Q: What does GGA-PBE give for orthorhombic Ta2NbSi6 (C222, orthorhombic)?
A: The volume is 15 Å³/atom.

Q: What does GGA-PBEsol give for B3PAs2 (Imm2) (+1.6% biaxial strain in the (100) plane)?
A: The volume is 13 Å³/atom.